DFT results

When Cd2CSe2Br4 [P2/m] is calculated with r2SCAN+rVV10 with independent particles and HSE06's gap, where absorption reaches 1 per μm (remark: by direct transitions alone, 1.02 eV above the indirect gap), the photon energy at which absorption reaches 1 per μm is 3.29 eV.
When Nb2O2Br3Cl [P1] is calculated with an independent-particle absorption spectrum (r2SCAN+D4, shifted to HSE06's gap) (remark: by direct transitions alone, 0.27 eV above the indirect gap), the photon energy at which absorption reaches 1 per μm is 2.11 eV.
When Rb2Te2 [#189] (gap: HSE06, wavelength: 500, thickness: 500) is calculated with r2SCAN+rVV10 with independent particles and HSE06's gap, where absorption reaches 1 per μm (remark: by direct transitions alone, 1.95 eV above the indirect gap), the photon energy at which absorption reaches 1 per μm is 3.13 eV.
When BaN3Cl [#11] (gap: HSE06, wavelength: 589, thickness: 500) is calculated with r2SCAN with independent particles and HSE06's gap, where absorption reaches 1 per μm (remark: by direct transitions alone, 0.18 eV above the indirect gap), the photon energy at which absorption reaches 1 per μm is 5.54 eV.